First-principles data

According to hybrid DFT (HSE06), In5CuSe8 (F-43m, #216) has a calculated band gap of 0.3 eV. In the lab, In5CuSe8 (phase not stated) shows a band gap of 1.32 eV (ordered vacancy compound).
According to DFT (r2SCAN), ZnCuTa (I4mm, #107) has a bulk modulus of 165 GPa.
At the DFT (r2SCAN) level, Cu2Pt2Ta (C2/m, #12) shows an electrons per atom (filled shells, Ta 5d) of 4.0, a band centre from the Fermi level (filled shells, Ta 5d) of -3.57 eV, an electrons per atom (filled shells, Pt 5d) of 9.0, a band centre from the Fermi level (filled shells, Pt 5d) of -4.02 eV, an electrons per atom (filled shells, Cu 3d) of 9.7 and a band centre from the Fermi level (filled shells, Cu 3d) of -3.18 eV.
According to r2SCAN+U, LiMo4O22P4 (P-1, #2) has a net moment of 0.0 μB per atom.
According to DFT (r2SCAN), PaCs4O5 (P-1, #2) has a mean Bader basin volume (Cs) of 34.5 Å³, a mean Bader basin volume (Pa) of 16.0 Å³ and a mean Bader basin volume (O) of 17.1 Å³.
According to DFT (r2SCAN), PtPd4Zr2 (C2/m, #12) has a permittivity at 633 nm (ε1) of 7.8 and a permittivity at 633 nm (ε2) of 18.
At the hybrid DFT (HSE06) level, GaNbO4 (I-4) shows a calculated least direct gap of 6.62 eV and a calculated band gap with spin-orbit coupling of 6.62 eV.
According to r2SCAN+rVV10 shifted to the HSE06 gap, C32H30Cu2N6O6 (P-1) has a refractive index at long wavelengths of 1.74, an electronic permittivity of 3.03, a refractive index at 589 nm of 1.78, a birefringence at long wavelengths of 0.357, a birefringence at 589 nm of 0.393 and a Abbe number of 27.